crystal; symmetry; case; theory; remark; maximum site-projected spin moment [Bohr magnetons]; experimental value
CmSe2; P4/nmm; -; hybrid DFT (HSE06); -; 6.827; -
LiLa2FeO6; R-3; -; PBEsol+U; not the ground state; 2.844; -
NiCu3Al2 intermetallic; P3m1, trigonal; Pt at the Ni position (next to 6 Cu and 6 Ni), 25% Pt; HISS; doubtful; 1.267; -
bismuth iron oxide BiFeO3; R-3c, rhombohedral; -; hybrid DFT (HSE06); -; 4.248; BiFeO3 (R3c): ordered moment 3.75 μB (for Fe)
VGeO4; I41md; (110) surface, 6.6 Å film; hybrid DFT (HSE06); -; 1.043; -
NiS6F2; C2/m, monoclinic; -; r2SCAN+rVV10; not the ground state; 1.664; -
BaFe2F8; C2; -; r2SCAN+rVV10; -; 4.105; -
barium nickel oxide Ba3NiO4; R-3c, rhombohedral; -; BLYP; -; 1.253; -
cesium rhodium nickel sulfide Cs2Rh2NiS4; Fmmm, orthorhombic; (110)-oriented surface, 10.1 Å film; DFT (LDA); -; 0.004; -
PdSi15O32; P1, triclinic; -; DFT (r2SCAN); -; 0.762; -
NbNi3Se4; P-43m; -; vdW-DF2; doubtful: the moment doesn't fit the electron count, so bands are partly filled on this k-mesh; 0.404; -
vanadium selenide VSe2; P-6m2, hexagonal; freestanding sheet, 2 layers; SCAN+rVV10; -; 1.137; -
Mn2Cr3AlSe8; R-3m; -; HSE12; -; 4.505; -
IrRh2CoO8; Cmmm; neutral Rh vacancy, 24-atom cell; hybrid DFT (HSE06); -; 0.709; -
Ga6P3As2Sb; Pm; neutral Ga vacancy (site 1 of 6), 24-atom cell; DFT (r2SCAN); -; 0.250; -
cesium uranium oxide Cs2U2O7; C2/m, monoclinic; neutral U monovacancy, 33-atom cell; optB88-vdW+U; -; 0.348; -
Mo3VS5Se3; P3m1, trigonal; -; HISS; -; 1.213; -
BaFeS2O8; P-3, trigonal; -; vdW-DF2; -; 3.602; -
potassium manganese rhenium fluoride K2MnReF12; R-3m, rhombohedral; -; MS-PBEl; -; 2.713; -
Fe3Sn; Pm-3m; (111) surface, 4.3 Å film; DFT-PBEsol; -; 2.493; -
NpBr3; P63/m; (0001) surface, 4.4 Å film; DFT-PBEsol; -; 3.741; -
barium silver nickel fluoride BaAgNiF6; C2, monoclinic; -; DFT-PBEsol; -; 1.087; -
silver copper bismuth fluoride AgCu2BiF8; I-4, tetragonal; neutral Cu monovacancy (site 1 of 2), 24-atom cell; DFT (r2SCAN); -; 0.769; -
palmierite-type Sr3V2O8; -; Sn at the vanadium position, 25% Sn; PBEsol+U+SOC; doubtful: the cell's symmetry or starting geometry may have kept it from a lower structure; 0.265; -